Calculated properties

With r2SCAN, we obtain for an In atom (bonded to 5 O; 3.84 Å from the defect) at an O vacancy holding one H (charge -1; as H on metal; the missing O was bonded to 3 In and 1 Ga; nearest metals Ga at 1.8 Å, In at 2.2 Å, In at 2.4 Å, In at 2.7 Å and Ga at 2.8 Å) in a-InGaO (In:Ga = 1:2) (remark: such values missed their lab check, which had only other elements; a learned potential made the glass; metals trap two of the electrons, and in HSE06 such forms are almost never as stable as charge +1; includes a lasting rearrangement of the glass; the sign means little, as η is near 1) a quadrupole coupling constant C_Q of ¹¹⁵In of 143 MHz and an electric field gradient asymmetry parameter of 0.97. With r2SCAN, we obtain for an In atom (bonded to 5 O; 3.23 Å from the defect) at an O vacancy holding two H (charge 0; as two H on metals; the missing O was bonded to 1 In and 2 Zn; nearest metals Zn at 2.0 Å, In at 2.0 Å, Zn at 2.3 Å, In at 3.2 Å and Ga at 3.5 Å) in amorphous In-Ga-Zn-O (In:Ga:Zn = 3:1:2) (remark: such values missed their lab check, which had only other elements; a learned potential made the glass) a quadrupole coupling constant C_Q of ¹¹⁵In of -170 MHz and an electric field gradient asymmetry parameter of 0.70.